First-principles data

Formula  Case  Functional  Distance between Y and its nearest neighbor N in the +2 charge state [angstrom]  Displacement of Y from the lattice site in charge state +2 [angstrom]  Distance between Y and its nearest neighbor N in the +1 charge state [angstrom]  Displacement of Y from the lattice site in charge state +1 [angstrom]  Distance between Y and its nearest neighbor N in the 0 charge state [angstrom]  Displacement of Y from the lattice site in charge state 0 [angstrom]
h-boron nitride  point defect Y_B  DD-RSH-CAM  2.14  1.38  2.08  1.23  2.07  1.06